Computed values

gallium mononitride (GaN), B_{Ga}–Mg_{Ga} pair, charge 0, spin 1/2, about C1 symmetry, nucleus: Ga with 4 N at 1.92 to 1.94 Å, 1.94 Å from the atom with the most spin / PBEsol on HSE06 geometries / CQ(⁶⁹Ga) 8.84 MHz / site spin magnetisation (Voronoi-cell integration) 0.001 electrons
β-gallium sesquioxide, Os_{Ga} defect, charge +1, spin 1, on the Ga site with 6 O at a mean 2.00 Å, about Cs symmetry, nucleus: Ga with 4 O at 1.82 to 1.88 Å, 3.38 Å from the atom with the most spin, mean of 2 alike / PBEsol on HSE06 geometries (remark: the sign means little, as η is near 1) / CQ(⁶⁹Ga) -22.2 MHz